amorphous InGaZnO4 of low density (5.24 g/cm³), In atom (bonded to 6 O; 3.02 Å from the defect) at an O vacancy holding two H (charge +2; as one H on metal and a hydroxyl; the missing O was bonded to 2 Ga and 1 Zn; nearest metals Ga at 1.9 Å, Ga at 1.9 Å, Zn at 2.6 Å, In at 3.6 Å and Ga at 3.8 Å) by r²SCAN (remark: such values missed their lab check, which had only other elements; a learned potential made the glass) → quadrupole coupling C_Q of ¹¹⁵In -283 MHz, field-gradient asymmetry η 0.62
amorphous HfO2 at zero adsorbate coverage, reaction Hf(tfac)3* + Htfac(g) → Hf(tfac)4* + H* (on O) (tfac = trifluoroacetylacetonate) at a top Hf atom (originally bonded to 5 O), 1.19 nm² cell by rev-vdW-DF2//r²SCAN+rVV10 (remark: not checked against measurements; a state may be metastable; crowded by its periodic images; one patch of a glass that a learned potential made) → reaction energy of the ligand's uptake -0.45 eV